Calculated properties

Crystal, Space group, Case, Theory, Remark, Result
Hf4O, Fdd2, "(110) surface, 14.9 Å film", PBEsol, -, density of states within about 0.2 eV of the Fermi level 0.780 states/eV per atom
BiTl2AsTe4, #10, "point defect Vac_Tl^{×} (site 1 of 2), vs. pure elements, 32 atoms/cell", HSE06, doubtful: it includes the strain energy of another functional's geometry, formation energy 0.89 eV
Zn3AgRh2, #123, -, r2SCAN+SOC, -, density of states within about 0.4 eV of the Fermi level 0.278 states/eV per atom
CoIrTi6 (100), #139, 8.5 Å thick layer, PBEsol, -, magnetic moment 0.00 μB per atom